First-principles data

Formula, Space group, Functional, ρ_calc [g/cc], Decomposition energy (negative if stable) [meV per atom], Cohesive energy [eV/atom], D(EF) [per eV per atom]
monoclinic MoY₂N₃, C2/m, r²SCAN, 6.46, 94, 6.14, 0.10